Computed values

crystal & space group & system & theory & remark & substitutional energy [eV] \\
\hline
Ga6ScLa & P4/mmm & Al on the Ga site (Al(Ga)) (next to 8 Ga, 2 La and 2 Sc), 1-in-24 replacement & r2SCAN meta-GGA & doubtful: the cells may differ in a second way, such as a distortion that only some of them made, so their differences needn't come from the stated change & 0.1 \\
RhLaP & I4_1md & C on the P site (C(P)), 1-in-10 replacement & GGA-PBEsol & - & 3.3 \\
Sc6P3As2Sb & P-1 & Mg substituting for Sc (next to 2 As, 3 P and 1 Sb), 1 in 18 & HSE06 hybrid DFT & - & 2.5 \\
Cu3TeS3F & R3m & Se on the Te site (Se(Te)), 1-in-4 replacement & GGA-PBEsol & - & 0.2 \\